formula  space group  system  method  remark  result
Cr2CoB2(101)  P4/mbm  thickness t = 6.5 Å  PBEsol  doubtful  surface energy 4.0 J/m²
Ba5Pd2Bi  Fmmm  neutral Ba vacancy (14-fold site), 32-atom cell  PBEsol  doubtful: the average over energy may be far from the value at the Fermi level itself, and can even change the other way  density of states within about 0.4 eV of the Fermi level 0.806 states/eV per atom
NaSbS2  C2/m  -  TASK  -  onset of strong absorption (10 per μm) 2.665 eV; reflectance at 589 nm 28.27 %; refractive index at 589 nm 3.270; extinction coefficient at 589 nm 0.035; refractive index at 193 nm 1.525; extinction coefficient at 193 nm 2.506
Zr5TiC6(100)  C2/m  thickness t = 20.8 Å  HISS  -  computed band gap 0.0 eV
ordered Sr0.2Ca0.8S(100)  C2/m  thickness t = 11.6 Å  r2SCAN+D3(BJ)  -  ionization potential 4.7 eV
BeZn2S3  Imm2  (010) surface, 5.5 Å film  MGGAC  -  electron affinity 3.1 eV
NiAgCu2  I4/mmm  neutral H_i, 32-atom supercell, referenced to the pure elements  r2SCAN+rVV10  -  formation energy 0.2 eV
Y4Rh3Au  P4/mmm  neutral Y_Rh (site 2 of 2), calculated in a cell of 32 atoms  r2SCAN+SOC  -  density of states within about 0.4 eV of the Fermi level 0.584 states/eV per atom
TaNb2Mo3(010)  Cmm2  thickness t = 11.4 Å  PBEsol  -  work function 4.6 eV
Pd4In3Al  P4/mmm  (110) surface, 6.6 Å film  r²SCAN  -  density of states within about 0.2 eV of the Fermi level 0.483 states/eV per atom
SnGe2Si13  Cm  neutral Si vacancy (site 6 of 9), 32-atom cell, from the pure elements  PET-OMat-S (machine-learned potential)  doubtful: the cell, or its vacuum, may be too small for this result  formation energy 2.1 eV
cubic Nb3Sn  -  Si_Sn, site fraction 1/8  PBEsol  -  density of states within about 0.4 eV of the Fermi level 1.099 states/eV per atom
Hg2ZnS3(100)  Cmc21  thickness t = 6.0 Å  HSE06  -  computed smallest direct gap 2.517 eV
CaHg2  P6/mmm  neutral V_Ca, calculated in a cell of 36 atoms  HSE03  -  density of states within about 0.4 eV of the Fermi level 0.433 states/eV per atom
Hf2TaNi(110)  P4/mmm  thickness t = 6.6 Å  r2SCAN+rVV10  -  computed band gap 0.0 eV
CrCl3  -  sheet  PBEsol+SOC  -  largest spin moment on one atom 2.836 μB; largest orbital moment on one atom, in size 0.020 μB